Computed values

- fluorinated (111) surface of cubic bixbyite Y$_2$O$_3$, 3.1 F atoms/nm², ligand transfer F* + Al(CH3)3 → CH3* + AlF(CH3)2, which hands CH3 to a top Y atom (originally bonded to 3 O and 3 F), periodic surface cell, 1.94 nm² in area: r²SCAN+rVV10 bond length of the newly formed C–Y bond in the product state 2.67 Å